Relaxed structures from a DFT study of a W vacancy near the interface of h-BN on monolayer WSe2

They can include metastable forms and reference structures, such as a clean host or a free molecule. Learned potentials proposed many of the starting structures, and made any amorphous part.

A periodic cell (B84N84Se32W15, charge -4), relaxed in r2SCAN+rVV10:
215
Lattice="13.1978 0 0 0 11.4296 0 0 0 16.7688" pbc="T T T"
Se 4.436 1.211 1.496
Se 7.667 1.18 1.542
Se 6.028 4.036 1.54
Se 10.906 1.185 1.569
Se 2.664 3.929 1.601
Se 9.284 4.048 1.571
Se 12.543 4.027 1.569
Se 1.027 6.817 1.582
Se 4.324 6.802 1.575
Se 7.631 6.903 1.575
Se 10.928 6.902 1.581
Se 5.935 9.736 1.592
Se 9.29 9.747 1.581
Se 12.634 9.755 1.621
Se 1.011 1.158 1.687
Se 2.693 9.686 1.67
W 9.274 0.24 3.238
W 6.027 0.256 3.2
W 4.418 3.058 3.205
W 7.646 3.076 3.224
W 10.907 3.082 3.247
W 2.677 5.849 3.244
W 6.005 5.899 3.235
W 12.55 5.907 3.246
W 9.277 5.95 3.24
W 4.316 8.681 3.249
W 7.625 8.803 3.235
W 10.943 8.8 3.248
W 12.518 0.263 3.265
W 0.937 3.062 3.26
W 1.061 8.69 3.26
Se 4.29 1.123 4.727
Se 0.93 1.194 4.932
Se 7.629 1.176 4.901
Se 10.878 1.189 4.93
Se 2.694 3.918 4.874
Se 6.012 4.012 4.904
Se 9.266 4.045 4.903
Se 12.531 4.036 4.932
Se 1.027 6.8 4.918
Se 4.334 6.792 4.909
Se 7.624 6.903 4.899
Se 10.92 6.899 4.908
Se 2.69 9.611 4.92
Se 9.279 9.749 4.9
Se 12.623 9.746 4.891
Se 5.939 9.762 4.866
B 2.676 0.201 8.337
N 4.091 0.471 8.343
B 0.322 1.019 8.317
B 6.919 1.018 8.325
B 4.562 1.831 8.303
B 11.163 1.833 8.349
N 5.977 2.106 8.324
B 2.206 2.648 8.326
B 8.805 2.65 8.346
N 3.62 2.922 8.328
B 6.446 3.467 8.328
B 13.046 3.466 8.35
N 1.262 3.738 8.349
N 7.861 3.739 8.348
B 4.09 4.282 8.329
B 1.733 5.098 8.345
B 8.332 5.099 8.345
N 3.148 5.372 8.347
B 3.619 6.733 8.336
B 10.22 6.734 8.349
B 1.264 7.548 8.343
B 7.861 7.548 8.338
N 2.676 7.819 8.346
N 9.276 7.821 8.349
B 5.503 8.366 8.327
B 12.106 8.366 8.345
N 0.321 8.637 8.349
N 6.92 8.637 8.339
B 3.145 9.182 8.306
B 9.747 9.183 8.342
N 4.562 9.453 8.323
B 0.793 9.999 8.329
B 7.39 9.999 8.332
B 5.032 10.814 8.312
B 11.634 10.815 8.341
N 6.448 11.087 8.331
N 13.047 11.087 8.339
B 9.277 0.202 8.367
N 10.69 0.472 8.381
N 1.736 1.29 8.362
N 8.335 1.29 8.374
N 12.574 2.107 8.357
N 10.219 2.923 8.36
B 10.691 4.284 8.357
N 5.504 4.556 8.366
N 12.103 4.556 8.396
N 9.747 5.373 8.359
B 5.975 5.916 8.359
B 12.576 5.916 8.381
N 0.791 6.187 8.39
N 7.39 6.187 8.372
N 5.035 7.005 8.369
N 11.634 7.005 8.385
N 11.161 9.454 8.35
N 2.204 10.271 8.357
N 8.804 10.271 8.373
N 2.679 0.204 11.624
N 9.278 0.204 11.621
B 4.093 0.477 11.62
B 10.693 0.477 11.626
N 0.323 1.021 11.63
N 6.921 1.021 11.615
B 1.737 1.293 11.627
B 8.335 1.293 11.618
N 4.565 1.837 11.617
N 11.164 1.837 11.627
B 5.978 2.109 11.616
B 12.578 2.109 11.629
N 2.208 2.654 11.626
N 8.807 2.654 11.619
B 3.622 2.926 11.621
B 10.221 2.926 11.624
N 6.45 3.47 11.616
N 13.049 3.47 11.63
B 1.266 3.742 11.629
B 7.864 3.742 11.618
N 4.094 4.287 11.621
N 10.692 4.286 11.627
B 5.507 4.559 11.619
B 12.107 4.559 11.629
N 1.737 5.103 11.629
N 8.336 5.103 11.62
B 3.151 5.375 11.625
B 9.75 5.375 11.624
N 5.979 5.919 11.62
N 12.578 5.919 11.631
B 0.795 6.192 11.63
B 7.393 6.191 11.62
N 3.622 6.736 11.625
N 10.221 6.736 11.626
B 5.036 7.008 11.622
B 11.636 7.008 11.629
N 1.266 7.552 11.631
N 7.864 7.552 11.621
B 2.68 7.825 11.627
B 9.278 7.824 11.624
N 5.508 8.369 11.62
N 12.107 8.369 11.63
B 0.323 8.641 11.631
B 6.921 8.641 11.62
N 3.151 9.185 11.626
N 9.75 9.185 11.624
B 4.564 9.457 11.621
B 11.164 9.457 11.628
N 0.794 10.001 11.63
N 7.393 10.001 11.618
B 2.208 10.274 11.627
B 8.807 10.274 11.621
N 5.036 10.818 11.618
N 11.635 10.818 11.629
B 6.45 11.09 11.617
B 13.05 11.09 11.63
B 2.688 0.2 14.911
B 9.287 0.201 14.875
N 4.101 0.47 14.88
N 10.701 0.471 14.876
B 0.333 1.018 14.946
B 6.93 1.018 14.893
N 1.747 1.289 14.901
N 8.346 1.29 14.852
B 4.574 1.83 14.928
B 11.173 1.832 14.912
N 5.989 2.106 14.881
N 12.585 2.106 14.916
B 2.217 2.648 14.928
B 8.816 2.649 14.889
N 3.631 2.921 14.911
N 10.23 2.922 14.89
B 6.457 3.465 14.891
B 13.057 3.466 14.916
N 1.273 3.738 14.91
N 7.872 3.738 14.88
B 4.101 4.281 14.909
B 10.701 4.283 14.898
N 5.514 4.555 14.863
N 12.114 4.556 14.868
B 1.744 5.098 14.914
B 8.343 5.099 14.894
N 3.159 5.371 14.905
N 9.758 5.372 14.889
B 5.985 5.915 14.878
B 12.587 5.915 14.883
N 0.802 6.186 14.876
N 7.401 6.186 14.866
B 3.63 6.732 14.919
B 10.23 6.733 14.904
N 5.045 7.004 14.877
N 11.645 7.004 14.876
B 1.274 7.547 14.924
B 7.872 7.548 14.904
N 2.687 7.819 14.92
N 9.286 7.821 14.9
B 5.514 8.365 14.914
B 12.116 8.365 14.918
N 0.331 8.636 14.919
N 6.93 8.637 14.899
B 3.157 9.182 14.944
B 9.757 9.182 14.909
N 4.572 9.452 14.916
N 11.171 9.453 14.91
B 0.803 9.998 14.938
B 7.4 9.999 14.904
N 2.215 10.27 14.902
N 8.814 10.271 14.869
B 5.042 10.814 14.916
B 11.645 10.814 14.922
N 6.458 11.087 14.895
N 13.057 11.086 14.928

A periodic cell (B84N84Se32W15, charge -4), relaxed in r2SCAN+rVV10:
215
Lattice="13.1978 0 0 0 11.4296 0 0 0 16.7688" pbc="T T T"
Se 3.64 9.469 1.394
Se 8.823 1.028 1.493
Se 2.103 1.006 1.611
Se 12.025 1.022 1.573
Se 3.768 3.751 1.568
Se 7.096 3.781 1.577
Se 0.46 3.879 1.563
Se 10.385 3.887 1.582
Se 5.459 6.619 1.622
Se 2.184 6.688 1.616
Se 8.723 6.706 1.568
Se 12.049 6.739 1.581
Se 0.463 9.605 1.572
Se 10.355 9.582 1.58
Se 5.393 0.848 1.698
Se 6.959 9.546 1.702
W 0.447 0.066 3.24
W 7.313 0.14 3.24
W 10.382 0.082 3.24
W 2.073 2.902 3.239
W 5.426 2.864 3.239
W 8.769 2.858 3.239
W 12.028 2.929 3.239
W 3.822 5.62 3.239
W 7.136 5.684 3.239
W 0.486 5.76 3.239
W 10.384 5.793 3.239
W 2.098 8.638 3.24
W 8.738 8.582 3.239
W 12.029 8.655 3.239
W 4.97 10.222 3.24
Se 5.393 0.849 4.782
Se 6.96 9.546 4.777
Se 2.103 1.006 4.868
Se 12.025 1.022 4.906
Se 3.768 3.751 4.91
Se 7.096 3.781 4.901
Se 0.46 3.879 4.916
Se 10.385 3.887 4.897
Se 5.459 6.621 4.855
Se 2.184 6.688 4.863
Se 8.723 6.706 4.91
Se 12.049 6.739 4.898
Se 0.463 9.605 4.907
Se 10.355 9.582 4.899
Se 8.823 1.028 4.985
Se 3.64 9.469 5.085
B 8.975 0.246 8.337
B 6.618 1.061 8.332
B 4.262 1.877 8.333
B 10.862 1.878 8.344
N 5.676 2.151 8.339
B 6.148 3.511 8.329
B 3.792 4.325 8.321
B 10.39 4.326 8.337
N 5.205 4.599 8.324
B 1.436 5.143 8.34
B 8.032 5.143 8.335
N 2.849 5.415 8.338
N 9.448 5.415 8.348
B 5.675 5.961 8.3
B 12.276 5.961 8.339
N 0.492 6.232 8.344
N 7.091 6.232 8.328
B 3.321 6.777 8.334
B 9.918 6.777 8.342
B 0.965 7.593 8.341
B 7.561 7.592 8.324
B 9.448 9.226 8.344
B 0.494 10.042 8.348
B 7.09 10.041 8.323
N 8.505 10.314 8.339
N 6.148 11.13 8.347
B 2.377 0.246 8.353
N 3.791 0.517 8.357
N 10.391 0.517 8.354
B 0.023 1.062 8.358
N 1.433 1.334 8.403
N 8.032 1.334 8.37
N 12.276 2.151 8.365
B 1.906 2.692 8.37
B 8.503 2.694 8.36
N 3.319 2.965 8.364
N 9.918 2.965 8.365
B 12.749 3.511 8.352
N 0.965 3.783 8.386
N 7.563 3.783 8.376
N 11.805 4.6 8.35
N 4.733 7.049 8.36
N 11.332 7.049 8.373
N 2.377 7.866 8.36
N 8.976 7.866 8.35
B 5.204 8.409 8.358
B 11.805 8.409 8.367
N 0.02 8.68 8.371
N 6.619 8.68 8.353
B 2.851 9.227 8.358
N 4.265 9.498 8.406
N 10.863 9.498 8.387
N 1.906 10.314 8.366
B 4.734 10.857 8.352
B 11.334 10.858 8.352
N 12.748 11.13 8.361
N 2.376 0.249 11.624
N 8.974 0.249 11.624
B 3.79 0.521 11.624
B 10.388 0.521 11.624
N 0.018 1.065 11.624
N 6.617 1.065 11.624
B 1.433 1.337 11.624
B 8.031 1.337 11.624
N 4.261 1.882 11.624
N 10.86 1.881 11.624
B 5.675 2.154 11.624
B 12.274 2.154 11.624
N 1.904 2.698 11.624
N 8.503 2.698 11.624
B 3.318 2.97 11.624
B 9.917 2.97 11.624
N 6.146 3.514 11.624
N 12.745 3.514 11.624
B 0.962 3.786 11.624
B 7.56 3.787 11.624
N 3.79 4.331 11.624
N 10.388 4.331 11.624
B 5.204 4.603 11.624
B 11.803 4.603 11.624
N 1.433 5.148 11.624
N 8.032 5.147 11.624
B 2.847 5.42 11.624
B 9.445 5.419 11.624
N 5.675 5.964 11.624
N 12.274 5.964 11.624
B 0.49 6.236 11.624
B 7.089 6.236 11.624
N 3.318 6.78 11.624
N 9.917 6.78 11.624
B 4.733 7.052 11.624
B 11.331 7.052 11.624
N 0.961 7.596 11.624
N 7.56 7.596 11.624
B 2.376 7.869 11.624
B 8.974 7.869 11.624
N 5.204 8.413 11.624
N 11.802 8.413 11.624
B 0.019 8.685 11.624
B 6.617 8.685 11.624
N 2.847 9.229 11.624
N 9.445 9.229 11.624
B 4.261 9.501 11.624
B 10.86 9.501 11.624
N 0.49 10.046 11.624
N 7.089 10.046 11.624
B 1.905 10.318 11.624
B 8.503 10.318 11.624
N 4.732 10.862 11.624
N 11.331 10.862 11.624
B 6.146 11.134 11.624
B 12.745 11.134 11.624
N 1.434 1.334 14.845
N 4.265 9.498 14.842
B 2.377 0.246 14.895
B 8.976 0.245 14.911
N 3.792 0.517 14.891
N 10.391 0.517 14.894
B 0.023 1.062 14.889
B 6.618 1.061 14.916
N 8.032 1.334 14.878
B 4.262 1.877 14.915
B 10.863 1.878 14.904
N 5.677 2.151 14.909
N 12.277 2.151 14.883
B 1.907 2.692 14.877
B 8.504 2.694 14.888
N 3.32 2.965 14.883
N 9.919 2.965 14.883
B 6.149 3.511 14.918
B 12.75 3.511 14.896
N 0.965 3.783 14.862
N 7.564 3.783 14.871
B 3.793 4.325 14.927
B 10.391 4.326 14.911
N 5.206 4.598 14.923
N 11.805 4.599 14.897
B 1.437 5.142 14.907
B 8.033 5.143 14.913
N 2.85 5.415 14.91
N 9.448 5.415 14.899
B 5.676 5.961 14.947
B 12.276 5.96 14.908
N 0.493 6.231 14.903
N 7.092 6.231 14.92
B 3.322 6.777 14.914
B 9.919 6.777 14.906
N 4.733 7.049 14.887
N 11.332 7.049 14.874
B 0.965 7.593 14.906
B 7.561 7.592 14.923
N 2.378 7.866 14.887
N 8.977 7.866 14.897
B 5.205 8.408 14.89
B 11.805 8.409 14.881
N 0.021 8.68 14.877
N 6.62 8.679 14.895
B 2.851 9.227 14.889
B 9.449 9.226 14.904
N 10.864 9.498 14.86
B 0.494 10.041 14.9
B 7.09 10.04 14.925
N 1.907 10.314 14.881
N 8.506 10.314 14.909
B 4.734 10.857 14.896
B 11.335 10.858 14.896
N 6.149 11.129 14.901
N 12.748 11.13 14.887

A periodic cell (B84N84Se32W15, charge -3, net moment 1 μB), relaxed in r2SCAN+rVV10:
215
Lattice="13.1978 0 0 0 11.4296 0 0 0 16.7688" pbc="T T T"
Se 0.937 1.149 1.604
Se 4.324 1.111 1.605
Se 7.603 1.124 1.579
Se 10.856 1.155 1.554
Se 2.67 3.883 1.611
Se 5.997 3.984 1.555
Se 9.253 4.003 1.572
Se 12.512 3.999 1.559
Se 1.02 6.764 1.561
Se 4.318 6.781 1.581
Se 7.62 6.854 1.579
Se 10.915 6.865 1.573
Se 2.683 9.632 1.605
Se 5.961 9.687 1.572
Se 9.285 9.706 1.578
Se 12.642 9.724 1.624
W 5.974 0.15 3.239
W 9.255 0.189 3.24
W 12.493 0.265 3.24
W 0.911 3.029 3.24
W 4.414 2.985 3.239
W 7.618 3.042 3.239
W 10.881 3.042 3.24
W 2.66 5.821 3.239
W 5.988 5.862 3.239
W 9.27 5.905 3.24
W 12.54 5.879 3.24
W 1.106 8.634 3.239
W 4.348 8.691 3.238
W 7.625 8.758 3.239
W 10.937 8.759 3.24
Se 4.323 1.111 4.872
Se 7.603 1.124 4.899
Se 0.934 1.151 4.88
Se 10.855 1.155 4.926
Se 2.671 3.884 4.868
Se 5.997 3.985 4.923
Se 9.253 4.004 4.907
Se 12.512 4 4.92
Se 1.02 6.764 4.917
Se 4.318 6.782 4.897
Se 7.62 6.854 4.9
Se 10.915 6.865 4.906
Se 2.683 9.636 4.868
Se 5.961 9.687 4.906
Se 9.285 9.706 4.901
Se 12.642 9.723 4.855
B 0.333 1.023 8.322
B 6.93 1.023 8.343
B 4.573 1.835 8.326
B 11.173 1.837 8.349
N 5.988 2.111 8.347
N 12.585 2.111 8.349
B 2.217 2.653 8.332
N 3.631 2.926 8.338
B 6.457 3.47 8.347
B 13.057 3.47 8.348
N 1.273 3.743 8.347
B 4.101 4.286 8.339
B 1.744 5.103 8.346
N 3.159 5.376 8.345
B 3.63 6.737 8.34
B 10.23 6.737 8.35
B 1.274 7.552 8.343
B 7.872 7.552 8.348
N 2.687 7.824 8.344
N 9.287 7.825 8.35
B 5.514 8.37 8.34
B 12.116 8.37 8.343
N 0.331 8.641 8.343
N 6.93 8.641 8.349
B 3.157 9.186 8.322
B 9.758 9.187 8.344
N 4.572 9.457 8.338
N 11.172 9.458 8.345
B 0.804 10.003 8.329
B 7.4 10.003 8.344
B 5.043 10.819 8.335
B 11.645 10.819 8.34
N 6.458 11.091 8.345
N 13.057 11.091 8.336
B 2.688 0.205 8.35
B 9.287 0.206 8.37
N 4.101 0.476 8.368
N 10.701 0.476 8.377
N 1.747 1.294 8.36
N 8.345 1.294 8.378
B 8.816 2.654 8.352
N 10.23 2.927 8.358
N 7.872 3.743 8.357
B 10.701 4.288 8.356
N 5.514 4.56 8.374
N 12.114 4.561 8.386
B 8.343 5.104 8.353
N 9.758 5.377 8.357
B 5.986 5.92 8.368
B 12.587 5.92 8.377
N 0.802 6.191 8.383
N 7.401 6.191 8.379
N 5.045 7.009 8.37
N 11.644 7.009 8.378
N 2.215 10.275 8.36
N 8.815 10.275 8.374
N 2.686 0.209 11.624
N 9.285 0.209 11.624
B 4.1 0.481 11.624
B 10.699 0.481 11.624
N 0.329 1.026 11.624
N 6.928 1.025 11.624
B 1.743 1.298 11.624
B 8.342 1.297 11.624
N 4.571 1.842 11.624
N 11.17 1.842 11.624
B 5.985 2.114 11.624
B 12.585 2.114 11.624
N 2.215 2.658 11.624
N 8.813 2.658 11.624
B 3.628 2.93 11.624
B 10.227 2.93 11.624
N 6.457 3.475 11.624
N 13.056 3.475 11.624
B 1.272 3.747 11.624
B 7.87 3.747 11.624
N 4.1 4.291 11.624
N 10.699 4.291 11.624
B 5.514 4.563 11.624
B 12.113 4.563 11.624
N 1.743 5.107 11.624
N 8.342 5.107 11.624
B 3.157 5.38 11.624
B 9.756 5.38 11.624
N 5.985 5.924 11.624
N 12.584 5.924 11.624
B 0.801 6.196 11.624
B 7.399 6.196 11.624
N 3.629 6.74 11.624
N 10.227 6.74 11.624
B 5.042 7.013 11.624
B 11.642 7.013 11.624
N 1.272 7.557 11.624
N 7.871 7.557 11.624
B 2.686 7.829 11.624
B 9.285 7.829 11.624
N 5.514 8.373 11.623
N 12.113 8.373 11.624
B 0.33 8.646 11.624
B 6.928 8.645 11.624
N 3.157 9.19 11.623
N 9.756 9.189 11.624
B 4.571 9.462 11.623
B 11.17 9.462 11.624
N 0.8 10.006 11.624
N 7.399 10.006 11.624
B 2.215 10.278 11.623
B 8.813 10.278 11.624
N 5.043 10.822 11.623
N 11.642 10.822 11.624
B 6.456 11.095 11.624
B 13.056 11.095 11.624
B 2.688 0.204 14.897
B 9.288 0.205 14.878
N 4.102 0.475 14.879
N 10.701 0.476 14.872
B 0.334 1.022 14.925
B 6.93 1.022 14.905
N 1.747 1.294 14.888
N 8.346 1.294 14.87
B 4.573 1.835 14.922
B 11.174 1.837 14.899
N 5.988 2.11 14.901
N 12.586 2.11 14.9
B 2.217 2.652 14.916
B 8.816 2.654 14.895
N 3.632 2.925 14.909
N 10.23 2.926 14.891
B 6.457 3.47 14.901
B 13.057 3.47 14.9
N 1.273 3.742 14.901
N 7.873 3.742 14.891
B 4.101 4.285 14.908
B 10.702 4.287 14.893
N 5.515 4.56 14.874
N 12.114 4.56 14.863
B 1.745 5.102 14.902
B 8.344 5.103 14.895
N 3.159 5.375 14.902
N 9.758 5.376 14.891
B 5.986 5.919 14.88
B 12.587 5.919 14.871
N 0.802 6.19 14.865
N 7.401 6.191 14.869
B 3.63 6.736 14.907
B 10.231 6.737 14.898
N 5.046 7.008 14.877
N 11.645 7.009 14.87
B 1.275 7.551 14.904
B 7.872 7.552 14.9
N 2.688 7.823 14.903
N 9.287 7.825 14.898
B 5.515 8.369 14.907
B 12.117 8.369 14.905
N 0.332 8.64 14.904
N 6.931 8.641 14.898
B 3.157 9.186 14.925
B 9.758 9.186 14.903
N 4.573 9.457 14.909
N 11.172 9.457 14.903
B 0.804 10.002 14.918
B 7.401 10.003 14.903
N 2.216 10.275 14.887
N 8.815 10.275 14.873
B 5.043 10.818 14.912
B 11.646 10.818 14.908
N 6.459 11.091 14.902
N 13.058 11.091 14.912

A periodic cell (B84N84Se32W15, charge -3, net moment 1 μB), relaxed in r2SCAN+rVV10:
215
Lattice="13.1978 0 0 0 11.4296 0 0 0 16.7688" pbc="T T T"
Se 0.964 1.168 1.609
Se 4.363 1.196 1.594
Se 7.63 1.19 1.558
Se 10.882 1.185 1.575
Se 2.641 3.927 1.61
Se 5.994 4.037 1.562
Se 12.508 4.038 1.554
Se 9.248 4.051 1.571
Se 0.993 6.833 1.579
Se 4.289 6.798 1.561
Se 7.59 6.912 1.575
Se 10.886 6.9 1.578
Se 2.651 9.675 1.609
Se 12.566 9.742 1.583
Se 5.882 9.762 1.617
Se 9.238 9.752 1.578
W 9.245 0.236 3.24
W 12.516 0.225 3.239
W 6.001 0.288 3.24
W 0.89 3.044 3.239
W 4.393 3.068 3.24
W 7.623 3.083 3.24
W 10.885 3.096 3.24
W 2.646 5.865 3.24
W 5.967 5.919 3.24
W 12.521 5.914 3.239
W 9.238 5.953 3.24
W 0.995 8.733 3.239
W 4.237 8.671 3.239
W 7.583 8.806 3.24
W 10.897 8.803 3.239
Se 0.965 1.167 4.868
Se 4.365 1.197 4.889
Se 7.631 1.19 4.922
Se 10.883 1.185 4.904
Se 2.64 3.928 4.869
Se 5.994 4.038 4.918
Se 12.508 4.038 4.925
Se 9.249 4.051 4.908
Se 0.993 6.833 4.899
Se 4.289 6.799 4.918
Se 7.59 6.912 4.905
Se 10.887 6.9 4.901
Se 2.651 9.677 4.867
Se 12.567 9.742 4.895
Se 5.882 9.762 4.862
Se 9.239 9.752 4.901
B 2.691 0.199 8.35
B 0.337 1.017 8.322
B 6.933 1.017 8.346
B 4.577 1.829 8.325
B 11.177 1.831 8.347
N 12.589 2.105 8.348
B 2.22 2.647 8.332
N 3.635 2.92 8.338
B 6.46 3.464 8.35
B 13.06 3.464 8.348
N 1.276 3.736 8.347
B 4.104 4.28 8.341
B 1.748 5.096 8.345
N 3.162 5.37 8.347
B 3.633 6.731 8.34
B 10.234 6.731 8.35
B 1.278 7.546 8.341
B 7.875 7.546 8.345
N 2.691 7.818 8.343
N 9.29 7.819 8.349
B 5.518 8.364 8.337
B 12.12 8.364 8.343
N 0.335 8.635 8.343
N 6.934 8.635 8.344
B 3.16 9.18 8.322
B 9.761 9.181 8.347
N 4.576 9.451 8.336
N 11.175 9.452 8.348
B 0.807 9.997 8.332
B 7.404 9.997 8.343
B 5.046 10.813 8.332
B 11.649 10.813 8.341
N 6.462 11.085 8.344
N 13.061 11.085 8.336
B 9.291 0.2 8.372
N 4.105 0.469 8.363
N 10.704 0.47 8.375
N 1.75 1.288 8.361
N 8.349 1.288 8.381
N 5.992 2.105 8.35
B 8.819 2.648 8.354
N 10.233 2.921 8.357
N 7.876 3.737 8.358
B 10.705 4.282 8.356
N 5.518 4.554 8.376
N 12.117 4.554 8.387
B 8.347 5.097 8.353
N 9.761 5.371 8.358
B 5.989 5.914 8.368
B 12.59 5.914 8.375
N 0.806 6.185 8.379
N 7.404 6.185 8.377
N 5.049 7.003 8.37
N 11.648 7.003 8.377
N 2.219 10.269 8.363
N 8.818 10.269 8.377
N 2.689 0.203 11.624
N 9.288 0.202 11.624
B 4.103 0.475 11.624
B 10.702 0.475 11.624
N 0.332 1.019 11.624
N 6.931 1.019 11.624
B 1.747 1.291 11.624
B 8.345 1.291 11.624
N 4.574 1.836 11.624
N 11.173 1.835 11.624
B 5.988 2.107 11.624
B 12.588 2.107 11.624
N 2.218 2.652 11.624
N 8.817 2.652 11.624
B 3.632 2.924 11.624
B 10.231 2.924 11.624
N 6.46 3.468 11.624
N 13.059 3.468 11.624
B 1.275 3.74 11.624
B 7.874 3.74 11.624
N 4.103 4.285 11.624
N 10.702 4.285 11.624
B 5.517 4.557 11.624
B 12.117 4.556 11.624
N 1.747 5.101 11.624
N 8.345 5.101 11.624
B 3.161 5.373 11.624
B 9.759 5.373 11.624
N 5.989 5.917 11.624
N 12.588 5.917 11.624
B 0.804 6.19 11.624
B 7.402 6.19 11.624
N 3.632 6.734 11.624
N 10.231 6.734 11.624
B 5.046 7.006 11.624
B 11.645 7.006 11.624
N 1.275 7.55 11.624
N 7.874 7.55 11.624
B 2.689 7.823 11.624
B 9.288 7.822 11.624
N 5.517 8.367 11.624
N 12.116 8.367 11.624
B 0.333 8.639 11.624
B 6.931 8.639 11.624
N 3.161 9.183 11.624
N 9.759 9.183 11.624
B 4.574 9.455 11.624
B 11.174 9.455 11.624
N 0.804 9.999 11.624
N 7.402 9.999 11.624
B 2.218 10.272 11.624
B 8.816 10.271 11.624
N 5.046 10.816 11.624
N 11.645 10.816 11.624
B 6.459 11.088 11.624
B 13.059 11.088 11.624
B 2.691 0.198 14.898
B 9.291 0.199 14.876
N 4.105 0.469 14.886
N 10.705 0.469 14.873
B 0.337 1.016 14.925
B 6.934 1.016 14.903
N 1.75 1.287 14.887
N 8.349 1.287 14.867
B 4.577 1.829 14.924
B 11.177 1.83 14.9
N 5.992 2.104 14.899
N 12.589 2.104 14.899
B 2.22 2.646 14.915
B 8.819 2.647 14.894
N 3.635 2.919 14.91
N 10.234 2.92 14.891
B 6.461 3.463 14.899
B 13.061 3.463 14.9
N 1.276 3.735 14.901
N 7.876 3.736 14.891
B 4.104 4.279 14.907
B 10.705 4.281 14.892
N 5.518 4.553 14.873
N 12.117 4.553 14.861
B 1.748 5.096 14.903
B 8.347 5.097 14.895
N 3.162 5.369 14.901
N 9.762 5.37 14.89
B 5.99 5.913 14.88
B 12.591 5.913 14.873
N 0.806 6.184 14.869
N 7.405 6.184 14.872
B 3.634 6.73 14.908
B 10.234 6.73 14.898
N 5.049 7.002 14.878
N 11.648 7.002 14.871
B 1.278 7.545 14.907
B 7.876 7.545 14.903
N 2.691 7.817 14.904
N 9.29 7.818 14.899
B 5.518 8.363 14.911
B 12.12 8.363 14.904
N 0.335 8.634 14.905
N 6.934 8.634 14.904
B 3.16 9.18 14.926
B 9.761 9.18 14.901
N 4.576 9.45 14.912
N 11.175 9.451 14.9
B 0.808 9.996 14.916
B 7.404 9.996 14.905
N 2.219 10.268 14.885
N 8.818 10.268 14.871
B 5.046 10.812 14.916
B 11.649 10.812 14.907
N 6.462 11.085 14.904
N 13.061 11.084 14.911
